r2SCAN+rVV10 run on a shorted capacitor of wurtzite Al0.67Sc0.33N (0001) between Ru(0001) electrodes, 8 cation planes thick, ordered alloy with zigzag chains of the rarer cation, hcp Ru strained to fit the film, abrupt single-domain model, with 1/3 N removed for each outermost cation at its top interface, polarized away from the top interface, at the interface that the polarization points away from (remark: not checked against measurements) finished: interfacial Sc–Ru contact density (Sc in the film, Ru in the electrode) = 14.5 per nm², shortest distance from a film scandium atom to an electrode ruthenium atom = 2.60 Å, mean interfacial bond length between film Sc and electrode Ru = 3.04 Å